hexagonal WSTe (P63mc, No. 186), nanosheet, 1 layer by vdW-DF-cx (remark: doubtful) -> electron affinity χ 3.16 eV
trigonal MgSiN2 (P3m1, No. 156), (11-20)-oriented surface, 7.7 Å film by r2SCAN meta-GGA -> electron affinity χ 2.82 eV
Ga2TeSe (P-3m1), sheet, 1 layer by PBE+D4 (remark: doubtful) -> electron affinity χ 3.80 eV
rhombohedral InCu3O2 (R-3m, No. 166), (0001)-oriented surface, 6.5 Å film by PBE+U -> electron affinity χ 3.48 eV
AlP, thin (110)-oriented layer, about 10 Å thick by HSE06@PBE -> electron affinity χ 4.52 eV
trigonal HfSiC2 (P3m1, No. 156), (11-20)-oriented surface, 5.0 Å film by HSE06@PBE -> electron affinity χ 2.83 eV
monoclinic BiSbTe3 (C2/m, No. 12), nanosheet, 1 layer by DFT-LDA -> electron affinity χ 4.62 eV
LiGe2N3 (Cmc21), (110) surface, 9.6 Å film by DFT (PBEsol) -> electron affinity χ 3.30 eV